Calculated properties

formula & system & functional & remark & result \\
\hline
tetragonal Sn (110)/orthorhombic GeSe (100) interface & - & r2SCAN+rVV10 with HSE06 band edges & this method failed a lab check: a barrier's change between two metals on one substrate & Schottky barrier height for electrons 0.77 eV; Schottky barrier height for holes 0.56 eV \\
Sb (0001)/Pb-ended tetragonal perovskite-type PbTiO$_3$ (100) stack & - & r2SCAN+rVV10 with HSE06 band edges & - & Schottky barrier height for electrons 2.17 eV \\
C54-TiSi$_2$(111) on Si(001) with an oxygen interstitial at the interface & 1.12×10¹⁴/cm² & DFT (r2SCAN) & an idealized interface; this method failed its lab check & n-type Schottky barrier height 0.31 eV; Φ$_{Bp}$ 0.47 eV \\
film of a-Ge$_{0.8}$Al$_{0.2}$O$_{1.9}$ on 4H-SiC & - & r2SCAN with hybrid band edges & a learned potential made the glass; this method failed a lab check: barrier for electrons & electron tunneling barrier 0.109 eV \\
interface between ScP and AlAs (001) & - & r2SCAN with HSE06 band edges & this method failed its lab check & Schottky barrier height for electrons 0.60 eV; Schottky barrier height for holes 1.39 eV \\
interface between V$_3$Si and Si (111), with Al segregated at the interface & - & r2SCAN with HSE06 band edges & this method failed its lab check & Schottky barrier height for electrons 0.32 eV; Schottky barrier height for holes 0.80 eV \\
α2-Ti$_3$Al (0001)/trigonal Sm$_2$O$_2$S (0001) interface & - & r2SCAN+rVV10 with HSE06 band edges & this method failed a lab check: a barrier's change between two metals on one substrate; 4f levels left out & Schottky barrier height for electrons 0.55 eV; Schottky barrier height for holes 3.38 eV \\
film of a-Hf$_{0.5}$Ti$_{0.5}$O$_{1.71}$N$_{0.19}$ on Ga$_2$AsSb & - & r2SCAN with hybrid band edges & a learned potential made the glass; this method failed its lab check & electron tunneling barrier 1.324 eV; hole tunneling barrier 2.575 eV \\
interface between MoIr$_3$ and 4H-SiC (000$\bar{1}$) & - & r2SCAN with HSE06 band edges & this method failed its lab check & Schottky barrier height for electrons 0.96 eV; Schottky barrier height for holes 2.18 eV \\
RhTe2 on Si(111) & - & r2SCAN with HSE06 band edges & this method failed its lab check & Schottky barrier height for electrons 0.46 eV; Schottky barrier height for holes 0.66 eV \\
interface between Pt$_2$Si and AlN (000$\bar{1}$) & - & r2SCAN with HSE06 band edges & this method failed its lab check & Schottky barrier height for electrons 2.27 eV; Schottky barrier height for holes 3.33 eV \\
interface between CoSi$_2$ and Si (111), with N segregated at the interface & - & r2SCAN with HSE06 band edges & this method failed its lab check & Schottky barrier height for electrons 0.54 eV; Schottky barrier height for holes 0.58 eV \\
HfNi2Si2 on ZnO(000-1) & - & r2SCAN with HSE06 band edges & this method failed its lab check & Schottky barrier height for electrons -0.56 eV; Schottky barrier height for holes 3.06 eV \\
K (110)/wurtzite-type BeO (11$\bar{2}$0) stack & - & r2SCAN+rVV10 with HSE06 band edges & - & Schottky barrier height for electrons 3.01 eV \\
monolayer SnO on NiTe2 & - & r2SCAN+rVV10 with HSE06 band edges & this method failed a lab check: a barrier's change between two contacts, against spectra & Schottky barrier height for electrons 2.06 eV; Schottky barrier height for holes 1.929 eV \\
Ir (001)/BN (110) (zinc blende type) stack & - & r2SCAN+rVV10 with HSE06 band edges & - & Schottky barrier height for electrons 3.38 eV \\
interface between HfGe$_2$ and Si (100) & - & r2SCAN with HSE06 band edges & - & Schottky barrier height for electrons 0.40 eV; Schottky barrier height for holes 0.72 eV \\
interface between W$_2$B and Si (111) & - & r2SCAN with HSE06 band edges & this method failed its lab check & Schottky barrier height for electrons 0.47 eV; Schottky barrier height for holes 0.65 eV \\
orthorhombic Cu$_3$Sn (001)/β-TeO$_3$ (11$\bar{2}$0) interface & - & r2SCAN+rVV10 with HSE06 band edges & this method failed a lab check: a barrier's change between two metals on one substrate & Schottky barrier height for electrons -0.19 eV; Schottky barrier height for holes 3.34 eV \\
interface between BePd and c-BN (110) & - & r2SCAN with HSE06 band edges & this method failed its lab check & Schottky barrier height for electrons 2.47 eV; Schottky barrier height for holes 3.31 eV \\
interface between Pt$_2$Sn$_3$ and AlGaN$_2$ (000$\bar{1}$) & - & r2SCAN with HSE06 band edges & this method failed its lab check & Schottky barrier height for electrons 2.34 eV; Schottky barrier height for holes 1.84 eV \\
amorphous Si0.9Hf0.1O2 on Si & - & r2SCAN with hybrid band edges & a learned potential made the glass; this method failed its lab check & electron tunneling barrier 2.596 eV; hole tunneling barrier 5.419 eV \\
interface between ScAl$_3$ and 4H-SiC (0001) & - & r2SCAN with HSE06 band edges & this method failed its lab check & Schottky barrier height for electrons 0.98 eV; Schottky barrier height for holes 2.16 eV \\
Cd on InAlP2(001) & - & r2SCAN with HSE06 band edges & this method failed a lab check: a barrier's change between two contacts on one III–V crystal; this method failed a lab check: a barrier's change between two nitrides or other such compounds on Si or Ge & Schottky barrier height for electrons 1.56 eV; Schottky barrier height for holes 0.67 eV \\
Al3Sc(111) on YF3(001) (β-YF3 structure) & - & r2SCAN+rVV10 with HSE06 band edges & - & Schottky barrier height for electrons 3.43 eV \\
hcp Lu (0001)/CaFe2O4-type SrY$_2$O$_4$ (100) interface & - & r2SCAN+rVV10 with HSE06 band edges & this method failed a lab check: a barrier's change between two metals on one substrate & Schottky barrier height for electrons 1.05 eV; Schottky barrier height for holes 4.25 eV \\
TiZn2 on α-Ga2O3(0001) & - & r2SCAN with HSE06 band edges & this method failed its lab check & Schottky barrier height for electrons 0.18 eV; Schottky barrier height for holes 4.44 eV \\
interface between α-FeSi$_2$ and AlGaN$_2$ (000$\bar{1}$) & - & r2SCAN with HSE06 band edges & this method failed its lab check & Schottky barrier height for electrons -0.33 eV; Schottky barrier height for holes 4.51 eV \\
monolayer GaSe on Ir(111) & - & r2SCAN+rVV10 with HSE06 band edges & this method failed a lab check: a barrier's change between two contacts, against spectra & Schottky barrier height for electrons 0.985 eV; Schottky barrier height for holes 2.003 eV \\
CuAu(101) on LiCl(110) (rock salt structure) & - & r2SCAN+rVV10 with HSE06 band edges & - & Schottky barrier height for electrons 4.13 eV \\
film of a-Y$_{0.7}$Al$_{0.3}$O$_{1.09}$N$_{0.27}$ on monolayer WS$_2$ & - & r2SCAN with hybrid band edges & a learned potential made the glass; this method failed its lab check & electron tunneling barrier 2.818 eV; hole tunneling barrier -0.444 eV \\
film of a-Si$_{0.7}$Hf$_{0.3}$O$_{1.22}$N$_{0.52}$ on Si & - & r2SCAN with hybrid band edges & a learned potential made the glass; this method failed its lab check & electron tunneling barrier 1.901 eV; hole tunneling barrier 3.204 eV \\